First-principles data

Formula  Symmetry  Method  ΔE_f [eV per atom]
intermetallic Ti6RhSn2  P-62m, #189  DFT-r2SCAN  -0.41
Gd3YO6 (gadolinium yttrium oxide)  Cmc21, #36  DFT-r2SCAN  -3.68
intermetallic Sc6Ru5Cu  Immm, #71  DFT-r2SCAN  -0.56
Sr2CrPt4Ge3  P-4m2  DFT-r2SCAN  -0.77
Tl2BaGeBr6  P21/c  r2SCAN+rVV10  -1.26
NaFeS2 (sodium iron sulfide)  C2/m, #12  r2SCAN+rVV10  -0.88
Pd8GeSb2  Immm, #71  DFT-r2SCAN  -0.40
DyPdAs  Pnma  DFT-r2SCAN  -1.33
TiTeS  P21/m, #11  r2SCAN+rVV10  -1.17
EuAs2O6  P-31m, #162  DFT-r2SCAN  -1.90
TiP2O7  P21, #4  DFT-r2SCAN  -2.68
KLi3Cu4F12  C2/m  r2SCAN+U  -2.37
AgCu6VMo5O24  P1, #1  r2SCAN+U  -1.53
Tl3Pu2TiS6 (thallium plutonium titanium sulfide)  C2/m, #12  DFT-r2SCAN  -1.40
Zr3Ge2 (zirconium germanide)  P4/mbm, #127  DFT-r2SCAN  -0.89
CuMg2V2O8 (copper magnesium vanadium oxide)  P21/c, #14  DFT-r2SCAN  -2.45
CH7N9  P21/c, #14  r2SCAN+rVV10  -0.02
UICl2  Cmcm, #63  r2SCAN+rVV10  -1.97
intermetallic LaYRh2  P4/mmm, #123  DFT-r2SCAN  -0.75
intermetallic La2PtGa3  Fmmm, #69  DFT-r2SCAN  -0.93
Sr4LaSe5 (strontium lanthanum selenide)  I4/mmm, #139  r2SCAN+rVV10  -2.34
Mg30FeVO32 (magnesium iron vanadium oxide)  P4/mmm, #123  r2SCAN+U  -2.96
intermetallic PtAg2Zn  P4/mmm, #123  DFT-r2SCAN  -0.19
intermetallic NiAu8  I4/mmm, #139  DFT-r2SCAN  0.05
intermetallic Pd3Pt2Ga2  C2/m, #12  DFT-r2SCAN  -0.51
Ac2NiOsO8 (actinium nickel osmium oxide)  P-1, #2  r2SCAN+U  -2.22
LiPaBr6 (lithium protactinium bromide)  C2/m, #12  r2SCAN+rVV10  -1.62
FrSO3F  P21/c, #14  DFT-r2SCAN  -1.96
intermetallic Sc2IrGa  P4/mmm, #123  DFT-r2SCAN  -0.88
Ca2AlRhO5 (calcium aluminum rhodium oxide)  Cmc21, #36  DFT-r2SCAN  -2.62
Rb3TaPo3Se  R3m, #160  r2SCAN+rVV10  -0.85
CsCuZnS2 (cesium copper zinc sulfide)  Cmme, #67  r2SCAN+rVV10  -0.95